Calculated properties

| crystal | space group | method | result |
|---|---|---|---|
| ordered LiTa0.75Nb0.25O3 | R3 | HSE06 | ε_inf 4.39; frequency of the lowest Γ-point optical mode 120 cm^-1; max. Gamma-point phonon frequency (incl. LO/TO splitting) 929 cm^-1 |
| CdGaSbTe | R3m | HSE06 | ε_inf 11.06; frequency of the lowest Γ-point optical mode 38 cm^-1; max. Gamma-point phonon frequency (incl. LO/TO splitting) 219 cm^-1 |
| ZrWO4 | I4_1/amd | HSE06, on the structure from r2SCAN+U | ε_inf 5.42 |
| SrNi2V2O8 | I4_1cd | HSE06, on the structure from r2SCAN+U | ε_inf 4.19 |